Computed values

r²SCAN predicts that Mg2SiO4 (P-3m1) has an E_form of -3.0 eV atom⁻¹. Experiment gives Mg2SiO4 (olivine, Pnma) a formation enthalpy of -2170.4 kJ/mol (298.15 K).
r²SCAN gives BaPb2Sn2Sr (P2/m) a theoretical density of 6.82 g/cm³, a ΔE vs. competing phases of 18 meV/atom, a cohesive energy of the solid of 3.27 eV atom⁻¹ and a DOS at the Fermi level of 0.03 per eV per atom.
HSE06 gives GaAl(AsO4)2 (P21/m) a calculated min. direct gap of 5.17 eV and a theoretical density of 4.70 g/cm³.
r2SCAN+rVV10 gives AlO7TaW (P21/c) an average volume per atom of 11 Å³/atom.
r²SCAN gives CaFIrO3 (P63/mmc) a magnetic moment of 0.0 Bohr magnetons per atom.
G0W0@HSE06 with spin-orbit coupling gives K2MgPb (Cmcm) an E_inv (G0W0, negative for inverted bands) of 0.23 eV, a classification margin from one-shot GW of 0.23 eV and a lasting inversion energy from one-shot GW of 0.23 eV.
r²SCAN gives OScZn (P3) (remark: the magnetic order is undecided) a magnetic moment of 0.0 Bohr magnetons per atom.
r²SCAN gives the BaGeNaO6Ta (211) surface (F-43m) a γ_surf of 1.1 J/m2.
r²SCAN gives ordered Sc0.4Ga0.6N (Pmn21) a theoretical density of 5.28 g/cm³, a ΔE vs. competing phases of 113 meV/atom and a cohesive energy of the solid of 5.20 eV atom⁻¹.
r2SCAN+U gives Co2F7La (P21) an average volume per atom of 13 Å³/atom.
HSE06 gives Al6O12W (P-1) a calculated min. direct gap of 3.68 eV, a theoretical density of 5.18 g/cm³ and a ΔE vs. competing phases of 77 meV/atom.
r²SCAN gives Li5N (Immm) a theoretical density of 0.95 g/cm³, a ΔE vs. competing phases of 138 meV/atom, a cohesive energy of the solid of 2.27 eV atom⁻¹ and a DOS at the Fermi level of 0.17 per eV per atom.
r²SCAN gives AlHfVO6 (Pnc2) a calculated band gap Eg of 2.0 eV.
r²SCAN gives GeY2 (I4/mcm) (remark: the magnetic order is undecided) a max. atomic moment of 0.37 Bohr magnetons, a saturation magnetization of 0.29 T and a magnitude of the spin polarisation of the Fermi-level density of states of 3 %.
r²SCAN predicts that Ga2O5Zr (P2/c) has an E_form of -2.7 eV atom⁻¹.
r2SCAN+U gives Fe3GaInO6 (P1) an average volume per atom of 12 Å³/atom.